Cr on the Si site in alpha-quartz silicon(IV) oxide (P3₂21) (charge 0, spin 1, about C2 symmetry, nucleus: Si with 4 O at 1.61 to 1.62 Å, 3.13 Å from the atom with the most spin, mean of 2 alike, the lower in isotropic coupling's size of 2 such) was studied in r2SCAN on HSE06 geometries (remark: the isotropic part lacks core polarization), where its isotropic HFCC of ²⁹Si equals -5.39 MHz and its b(²⁹Si) (A∥ = a + 2b) equals -0.82 MHz.

Al at an interstitial site in elemental silicon (charge +2, spin 1/2, about Td symmetry, nucleus: Si with 4 Si at 2.35 to 2.36 Å, 8.18 Å from the atom with the most spin, mean of 12 alike) was studied in PBEsol on HSE06 geometries (remark: another electronic state than HSE06's; not a gapped ground state in this method; the isotropic part lacks core polarization), where its isotropic HFCC of ²⁹Si equals 0.08 MHz and its b(²⁹Si) (A∥ = a + 2b) equals 0.05 MHz.

Fe at an interstitial site in β-trisilicon tetranitride (charge +2, spin 2, about Ci symmetry, nucleus: Si with 4 N at 1.70 to 1.77 Å, 2.84 Å from the atom with the most spin, mean of 2 alike) was studied in PBEsol on HSE06 geometries (remark: the isotropic part lacks core polarization), where its isotropic HFCC of ²⁹Si equals 0.12 MHz and its b(²⁹Si) (A∥ = a + 2b) equals -0.61 MHz.

Within DD-PBE0 on HSE06 geometries, a Si monovacancy adjacent to H at an interstitial site in zinc-blende carborundum (3C polytype, charge 0, spin 3/2, about C3v symmetry, nucleus: Si with 4 C at 1.88 to 1.89 Å, 4.61 Å from the atom with the most spin, mean of 3 alike) (remark: a state with opposed spins is lower; not HSE06's ground state; the isotropic part lacks core polarization) is found to have an isotropic HFCC of ²⁹Si of -1.98 MHz and a b(²⁹Si) (A∥ = a + 2b) of -0.48 MHz.

Cu on the Si site in sinoite (disilicon dinitride oxide) (charge +1, spin 2, about C1 symmetry, nucleus: Si with 1 O at 1.61 Å and 3 N at 1.71 to 1.74 Å, 3.19 Å from the atom with the most spin) was studied in r2SCAN on HSE06 geometries (remark: the isotropic part lacks core polarization), where its isotropic HFCC of ²⁹Si equals 7.84 MHz and its b(²⁹Si) (A∥ = a + 2b) equals 0.16 MHz.